Simulation summary

Calculations on HfCl4 adsorbed on a full inhibitor layer of HCOOH (bound by HCOOH + NH2* → CHO2* + NH3; 4.3 per nm²) on amorphous Si3N4 surface with 4.3 NH2 nm⁻² and 4.3 NH nm⁻² (1.16 nm² supercell) with transition-state theory on r²SCAN+rVV10 (remark: not checked against measurements; one patch of a glass that a learned potential made; the slab has a lower form; with estimated vibrations) yield a Arrhenius activation energy of molecular desorption (250 °C) of 1.65 eV, a log10 of the prefactor of molecular desorption in s⁻¹ (250 °C) of 17.1, a log10 of the rate constant of molecular desorption in s⁻¹ (150 °C) of -2.6, a log10 of the rate constant of molecular desorption in s⁻¹ (250 °C) of 1.2 and a log10 of the rate constant of molecular desorption in s⁻¹ (350 °C) of 3.7.